We ran transition-state theory on HSE06-D3(BJ)//r2SCAN+rVV10 on the reaction O-H* + AlMe3 → O-AlMe2* + CH4 (AlMe3 = trimethylaluminium) on methylated amorphous SiO$_2$ with 2.8 × 10¹⁴ Si-CH$_3$/cm² and 1.4 × 10¹⁴ OH/cm² (SiOCH model) (in-plane cell area 1.45 nm², pressure of the gas 10 Pa) (remark: r2SCAN+rVV10 missed its lab check on sticking probabilities; one patch of a glass that a learned potential made; the slab may have a lower form) and found that its activation energy of the reaction from the adsorbed state, from the local Arrhenius slope at 250 °C is 0.30 eV, its log10 of the forward rate constant from the adsorbed state (s⁻¹) at 250 °C is 9.9, its log10 of the reverse rate constant in s⁻¹ at 250 °C is -4.1 and its log10 of the reaction probability at 250 °C is -0.1.
We ran transition-state theory on rev-vdW-DF2//r2SCAN+rVV10 on the reaction HfCp(NMe2)3 → C11H22HfN3* + H* (by C-H scission; HfCp(NMe2)3 = (cyclopentadienyl)tris(dimethylamido)hafnium) at a full inhibitor layer of pivalic acid (bound by tBuCOOH → C5H9O2* + ½ H2; 3.4 per nm²), less one molecule per cell, on clean (111) surface of copper (in-plane cell area 1.48 nm², pressure of the gas 10 Pa) (remark: not checked against measurements; an unconfirmed saddle; the inhibitors move aside, over an unknown barrier; with estimated vibrations) and found that its activation energy of the reaction from the adsorbed state, from the local Arrhenius slope at 250 °C is 1.49 eV, its log10 of the forward rate constant from the adsorbed state (s⁻¹) at 250 °C is -1.6, its log10 of the reverse rate constant in s⁻¹ at 250 °C is 5.8 and its log10 of the reaction probability at 250 °C is -12.9.
When the reaction Hf(OtBu)4 → C16H35HfO4* + H* (by C-H scission; Hf(OtBu)4 = tetrakis(tert-butoxo)hafnium) on clean (0001) surface of ruthenium (in-plane cell area 1.57 nm², pressure of the gas 10 Pa) is calculated with transition-state theory on optB88-vdW//r2SCAN+rVV10 (remark: r2SCAN+rVV10 missed its lab check on sticking probabilities; with estimated vibrations), the activation energy of the reaction from the adsorbed state, from the local Arrhenius slope at 250 °C is 0.54 eV, the log10 of the forward rate constant from the adsorbed state (s⁻¹) at 250 °C is 8.0, the log10 of the reverse rate constant in s⁻¹ at 250 °C is 6.2 and the log10 of the reaction probability at 250 °C is 0.0.
We ran transition-state theory on optB88-vdW//r2SCAN+rVV10 on the reaction [C2H5O]* + Mo(NtBu)2(NMe2)2 → NMe2* + [C2H5O]Mo(NtBu)2(NMe2) (Mo(NtBu)2(NMe2)2 = bis(tert-butylimido)bis(dimethylamido)molybdenum) at a full inhibitor layer of ethanol (bound by EtOH + OH* → C2H5O* + H2O; 5.4 per nm²), less one molecule per cell, on a-Al$_2$O$_3$ (7.2 OH/nm²) (in-plane cell area 1.11 nm², pressure of the gas 10 Pa) (remark: not checked against measurements; crowded by its periodic images; from a constrained structure, not a true saddle; one patch of a glass that a learned potential made; the constraint may raise the top; the slab has a lower form; with estimated vibrations) and found that its activation energy of the reaction from the adsorbed state, from the local Arrhenius slope at 250 °C is 1.82 eV and its log10 of the forward rate constant from the adsorbed state (s⁻¹) at 250 °C is -9.5.
We ran transition-state theory on rev-vdW-DF2//r2SCAN+rVV10 on the reaction HfCl4 → HfCl3* + Cl* at a full inhibitor layer of thiophene (bound by thiophene → C4H4S*; 2.7 per nm²), less one molecule per cell, on clean (110) surface of tungsten (in-plane cell area 1.48 nm², pressure of the gas 10 Pa) (remark: not checked against measurements; an unconfirmed saddle; with estimated vibrations) and found that its activation energy of the reaction from the adsorbed state, from the local Arrhenius slope at 250 °C is 0.75 eV, its log10 of the forward rate constant from the adsorbed state (s⁻¹) at 250 °C is 5.9, its log10 of the reverse rate constant in s⁻¹ at 250 °C is 9.9 and its log10 of the forward turnover frequency in s⁻¹ at 250 °C, neglecting the reverse reaction is 4.1.
When the reaction MoCl5 → MoCl4* + Cl* at a full inhibitor layer of acetylacetone (enol) (bound by Hacac → C5H7O2* + H*; 2.6 per nm²) on pristine C54-TiSi$_2$(001) (in-plane cell area 1.57 nm², pressure of the gas 10 Pa) is calculated with transition-state theory on rev-vdW-DF2//r2SCAN+rVV10 (remark: not checked against measurements; an unconfirmed saddle; each molecule is taken to wait as the bound ion; its electronic state is in doubt; the adsorbed precursor is ionized, so this holds only at about one per cell; the inhibitors move aside, over an unknown barrier; the slab has a lower form; with estimated vibrations), the activation energy of the reaction from the adsorbed state, from the local Arrhenius slope at 400 °C is 0.01 eV, the log10 of the forward rate constant from the adsorbed state (s⁻¹) at 400 °C is 10.6 and the log10 of the forward turnover frequency in s⁻¹ at 400 °C, neglecting the reverse reaction is 4.1.
We ran transition-state theory on ωB97M-V//r2SCAN+rVV10 on the reaction [C6H6N]* + HfCp2Cl2 → Cl* + [C6H6N]Hf(C5H5)2Cl (HfCp2Cl2 = dichlorobis(cyclopentadienyl)hafnium) at a full inhibitor layer of aniline (bound by aniline + OH* → C6H6N* + H2O; 4.2 per nm²), less one molecule per cell, on a-HfO$_2$ (6.7 OH/nm²) (in-plane cell area 1.19 nm², pressure of the gas 10 Pa) (remark: not checked against measurements; from a constrained structure, not a true saddle; one patch of a glass that a learned potential made; with estimated vibrations) and found that its activation energy of the reaction from the adsorbed state, from the local Arrhenius slope at 250 °C is 1.96 eV, its log10 of the forward rate constant from the adsorbed state (s⁻¹) at 250 °C is -5.5, its log10 of the reverse rate constant in s⁻¹ at 250 °C is -5.8 and its log10 of the reaction probability at 250 °C is -13.6.
When the reaction O-H* + Ru(tmm)(CO)3 → O-Ru(CO)3(tmm·H)* (Ru(tmm)(CO)3 = tricarbonyl(trimethylenemethane)ruthenium) at a full inhibitor layer of acetylacetone (enol) (bound by Hacac + OH* → C5H7O2* + H2O; 3.0 per nm²), less one molecule per cell, on monoclinic ZrO$_2$($\bar{1}$11), hydroxylated (4.5 bridging OH per nm²) (in-plane cell area 1.33 nm², pressure of the gas 10 Pa) is calculated with transition-state theory on HSE06-D3(BJ)//r2SCAN+rVV10 (remark: not checked against measurements; the reference layer relaxed to a lower form; with estimated vibrations), the activation energy of the reaction from the adsorbed state, from the local Arrhenius slope at 250 °C is 1.69 eV, the log10 of the forward rate constant from the adsorbed state (s⁻¹) at 250 °C is -3.0, the log10 of the reverse rate constant in s⁻¹ at 250 °C is 5.2 and the log10 of the forward turnover frequency in s⁻¹ at 250 °C, neglecting the reverse reaction is -11.1.